Task: estimate the transition-state theory on optB88-vdW//r2SCAN+rVV10 result for the reaction O-H* + Ru(cymene)(chd) → O-Ru(cymene)(chd·H)* (Ru(cymene)(chd) = (1,3-cyclohexadiene)(p-cymene)ruthenium) at a full inhibitor layer of (dimethylamino)trimethylsilane (bound by SiMe3(NMe2) + H* → SiC3H9* + C2H7N; 2.8 per nm²) on a-SiO$_{2}$ slab with 4.1 surface OH per nm² (1.45 nm² periodic slab, gas held at 10 Pa) (remark: not checked against measurements; a spectator ligand has slipped on or left its metal; one patch of a glass that a learned potential made; the slab has a lower form; with estimated vibrations).
Answer: Arrhenius activation energy of the reaction from the adsorbed state (250 °C) 2.97 eV, log10 of the rate constant of the reaction from the adsorbed state in s⁻¹ (250 °C) -16.7, log10 of the reverse rate constant in s⁻¹ (250 °C) 4.6 and log10 of the forward rate per site in s⁻¹, ignoring the reverse reaction (250 °C) -23.0

Task: estimate the transition-state theory on rev-vdW-DF2//r2SCAN+rVV10 result for the reaction Ru(tmm)(CO)3 → Ru(tmm)(CO)2* + CO* (Ru(tmm)(CO)3 = tricarbonyl(trimethylenemethane)ruthenium) at a full inhibitor layer of acetylacetone (enol) (bound by Hacac → C5H7O2* + ½ H2; 2.7 per nm²), less one molecule per cell, on clean Cu(111) (1.48 nm² periodic slab, gas held at 10 Pa) (remark: not checked against measurements; an unconfirmed saddle; the inhibitors move aside, over an unknown barrier; with estimated vibrations).
Answer: Arrhenius activation energy of the reaction from the adsorbed state (250 °C) 0.56 eV, log10 of the rate constant of the reaction from the adsorbed state in s⁻¹ (250 °C) 7.7, log10 of the reverse rate constant in s⁻¹ (250 °C) 4.0 and log10 of the forward rate per site in s⁻¹, ignoring the reverse reaction (250 °C) -0.8